DFT results

In experiments on undoped ZnO (zinc blende, F-43m), the band gap is 3.27 eV. We ran DFT (PBEsol) on the point defect Li<sub>i</sub><sup>×</sup> in ZnO in #216 (32-atom cell) and found that its calculated largest spacing between adjacent energy levels near the Fermi level is 0.581 eV and its calculated electronic gap between occupied and empty levels is 0.000 eV.
We ran HSE06@PBE on the (100) surface of SiGeN<sub>2</sub>O in #4 (9.5 Å film) and found that its IP is 7.70 eV.